Calculated properties

Calculations on an O atom (neighbours Ga at 1.86 Å (which has 4 O), Ga at 1.96 Å (5 O), Zn at 2.09 Å (4 O), In at 2.61 Å (5 O); 3.42 Å from the defect) at an O vacancy holding two H (charge +1; as H2; the missing O was bonded to 2 In and 1 Ga; nearest metals In at 2.1 Å, Ga at 2.3 Å, In at 3.0 Å, Ga at 3.7 Å and Ga at 3.8 Å) in glassy InGaZnO4 with LAK on r2SCAN geometries (remark: not checked against measurements; a learned potential made the glass; it may ionize in a larger cell; this form is never the stable one in HSE06) yield a ¹⁷O isotropic hyperfine coupling constant of -73.4 MHz, a principal value of A(¹⁷O) with the smallest magnitude of -67.2 MHz, an intermediate-magnitude principal value of the ¹⁷O hyperfine tensor of -67.4 MHz and a principal ¹⁷O hyperfine coupling constant of largest magnitude of -85.7 MHz.